{"formula": "F-bearing amorphous SiO2, rearranged", "case": "one impact of a neutral 25 eV Kr atom, θ = 0°, impact point 0.1 Å from the uppermost Si atom, impact parameter 0.89 Å to an F at +0.8 Å and 0.10 Å to an Si at −0.4 Å relative to the top, Ts = 0 K, at the instant of maximum projectile force", "xc": "r²SCAN molecular dynamics", "remark": "one trajectory, not a mean; a learned potential made the glass", "force on the projectile [eV/Å]": 17.5, "distance from the projectile to the nearest Si atom [Å]": 1.89, "depth of the projectile (below the host's highest atom, negative above it) [Å]": -1.05}
{"formula": "a bilayer of BiTeI (I-Bi-Te from the bottom) on BiTeI (Te-Bi-I from the bottom) in AbC AbC stacking", "case": "sites lettered from the bottom, anions in capitals", "xc": "optB86b-vdW", "remark": "not checked against measurements; sensitive to the choice of valence shells", "interlayer spacing between the facing atomic planes [Å]": 3.275}
{"formula": "8-cation-layer free-standing (100) slab of NaCl-type GaN (Fm-3m)", "case": "2×2 supercell, 2 H2O adsorbed on each surface per 36 Å² cell", "xc": "PBEsol on r²SCAN+rVV10 geometries", "remark": "the same calculation in r2SCAN+rVV10 missed its lab check; it may have no barrier to the lower form; only metastable", "surface energy (mean of both faces, relative to the crystal and free H2O at 0 K) [J/m2]": -1.26, "energy change from the bare film (per H2O taken up, negative if favorable) [eV]": -2.563}
{"formula": "amorphous In2O3", "case": "O atom (neighbours In at 2.10 Å (which has 6 O), In at 2.11 Å (6 O), In at 2.23 Å (6 O), In at 2.32 Å (6 O)), quenched, defect-free, sample ID 5, 1 eV broadening applied, energy calibrant: measured ZnO peak", "xc": "LAK with a full core hole on r²SCAN geometries", "remark": "such values missed their lab check; a learned potential made the glass", "onset of the O K-edge absorption (where the cross-section reaches 0.25 Mb) [eV]": 531.38, "centroid of the O K-edge absorption (over 528 to 548 eV) [eV]": 538.36, "peak energy of the O K-edge absorption (1st of 2 peaks) [eV]": 533.5, "peak energy of the O K-edge absorption (2nd of 2 peaks) [eV]": 538.7}
{"formula": "W-for-Mo substitution at the CSL interface of tetragonal MoSi2(110) and TiN(111) (Ti-terminated)", "case": "one impurity atom per 0.71 nm², near-coincidence match of 4:9 surface cells, in-plane rotation 0.1°, misfit accommodated by straining TiN 0.9% and 0.6%", "xc": "PBEsol", "remark": "not checked against measurements; an idealized interface, with no sites tried inside the TiN", "segregation energy from a substitutional site in bulk MoSi2 (negative if bound) (most stable site) [eV]": -0.05}
{"formula": "one Hf atom on suspended single-layer 1H-MoSe2 with a vacancy cluster of one Mo plus its six nearest-neighbour Se atoms", "xc": "HSE06+rVV10 on r²SCAN+rVV10 geometries", "remark": "not checked against measurements; the empty opening is metastable; leaving the opening costs more", "barrier to pass through the sheet from its deepest site [eV]": 0.60}
{"formula": "Zn/Ti co-substituted GaN in the layered hexagonal phase, kept flat, with cation-site fractions of 16.7% and 16.7%, respectively", "case": "film constrained in plane to the (0001) net of the wurtzite phase, equibiaxial strain -2%, alloy modeled by one Ga32Zn8Ti8N48 SQS", "xc": "PBEsol", "remark": "not checked against measurements", "lattice constant a [Å]": 3.147, "lattice constant c [Å]": 5.225}
{"formula": "wurtzite aluminum nitride", "case": "pair made of a scandium substitutional on aluminum and a nitrogen vacancy defect, charge 0, spin 1/2, about Cs symmetry, nucleus: Al with 3 N at 1.89 to 1.92 Å, 2.99 Å from the atom with the most spin, mean of 2 alike", "xc": "r²SCAN on HSE06 geometries", "remark": "the sign means little, as η is near 1", "quadrupole coupling eQVzz/h of ²⁷Al [MHz]": -4.89}
{"formula": "Ti substituting for Ni at the Σ5 (210)[001] symmetric tilt grain boundary in CsCl-type NiAl", "case": "substituting for Ni 2.7 Å from the boundary plane, one solute atom per 0.73 nm²", "xc": "r2SCAN", "remark": "not checked against measurements", "segregation energy from a substitutional site in bulk NiAl (negative if bound) [eV]": -0.69}
{"formula": "ordered Hf0.5Zr0.5O2", "sg": "Pc, No. 7", "case": "pair made of a tungsten substitutional on hafnium and a zirconium vacancy defect, polar orthorhombic phase, Hf and Zr in alternate (001) planes, charge -1, spin 1/2, about C1 symmetry, nucleus: Hf with 7 O at 2.01 to 2.29 Å, 4.18 Å from the atom with the most spin", "xc": "HSE06", "remark": "this charge is never the stable one", "net spin on the atom (in its Voronoi cell) [electrons]": 0.006, "net p spin on the atom (in its PAW sphere) [electrons]": 0.001, "net d spin on the atom (in its PAW sphere) [electrons]": 0.004}
{"formula": "Tc-substituted 2H-MoS2 (P63/mmc, 4.17% of Mo replaced, N_Tc = 7.7×10²⁰ cm⁻³)", "case": "bulk, neutral dopants in a periodic supercell, pristine r2SCAN+rVV10 lattice constants, C2v site symmetry, SOC neglected", "xc": "LAK on r²SCAN+rVV10 geometries", "remark": "not checked against measurements; another form is close in energy, and other methods may prefer it; the conduction band edge is ill-defined", "shift on doping of the lowest level into which the conduction band edge splits (minority spin) [eV]": -0.131, "spectral weight of the lowest level into which the conduction band edge splits (minority spin) [%]": 20, "shift on doping of the second-lowest level into which the conduction band edge splits (minority spin) [eV]": -0.054, "spectral weight of the second-lowest level into which the conduction band edge splits (minority spin) [%]": 24, "shift on doping of the third-lowest level into which the conduction band edge splits (minority spin) [eV]": 0.036, "spectral weight of the third-lowest level into which the conduction band edge splits (minority spin) [%]": 44}
{"formula": "a shorted capacitor of wurtzite Ga0.67Sc0.33N (0001) between Ir(111) electrodes", "case": "8 cation planes thick, ordered alloy with zigzag chains of the rarer cation, fcc Ir strained to fit the film, abrupt single-domain model", "xc": "r²SCAN+rVV10", "remark": "not checked against measurements", "out-of-plane polarization in the film's middle as a share of the bulk's [%]": 102}
{"formula": "corundum (aluminum oxide)", "case": "pair made of a lanthanum substitutional on aluminum and a zirconium substitutional on aluminum, charge -1, spin 1, about C1 symmetry, nucleus: Zr with 6 O at 2.08 to 2.24 Å, part of the defect and with the most spin", "xc": "DD-PBE0 on HSE06 geometries", "remark": "hardly checked against measurements for such a metal; the orbital term is left out, and may be large; the isotropic part lacks core polarization", "axial ⁹¹Zr hyperfine coupling b (A∥ = a + 2b) [MHz]": -12.2}
{"formula": "F–Si(100)(2×1) with one Si–F bond per dimer atom", "case": "surface Si atom (bonded to 3 Si, and to F of the adsorbate; 2.8 Å below the adsorbate-free surface's top heavy atom) beside reacted ClF3 (split into Cl (on Si) and 3 × F (on Si)), areal coverage of 0.85 per square nanometer", "xc": "r²SCAN+rVV10", "remark": "other products may be lower", "shortest bond length Si-Si [Å]": 2.32, "longest bond length Si-Si [Å]": 2.38, "bond length Si-F (to the adsorbate) [Å]": 1.64}
{"formula": "clean (111) surface of iridium", "case": "band of the symmetric C-H stretch of CH3 bonded to C (the higher in wavenumber of 2 such; one mode per cell) at the reacting site before the step ZnEt* → Zn* + Et* (earlier: ZnEt2 dissociates at its bond to Et), cell area 1.0 nm²", "xc": "r²SCAN+rVV10", "remark": "such values missed their lab check in r2SCAN+rVV10; noisy force constants", "harmonic wavenumber [cm-1]": 2985, "anharmonic wavenumber (Morse estimate) [cm-1]": 2854, "harmonic wavenumber with D in place of H [cm-1]": 2145}
{"formula": "a-In-Zn-O (cation ratio In:Zn = 1:2)", "case": "O atom (bonded to 1 In and 3 Zn; 2.73 Å from the defect) at an O vacancy holding one H (charge -1; as H on metal; the missing O was bonded to 2 In and 2 Zn; nearest metals Zn at 1.9 Å, In at 2.1 Å, In at 2.3 Å, Zn at 2.7 Å and Zn at 3.2 Å)", "xc": "r2SCAN", "remark": "such values missed their lab check; a learned potential made the glass; it may ionize in a larger cell; metals trap two of the electrons, and in HSE06 such forms are almost never as stable as charge +1", "quadrupole coupling C_Q of ¹⁷O [MHz]": 1.62, "field-gradient asymmetry η": 0.88}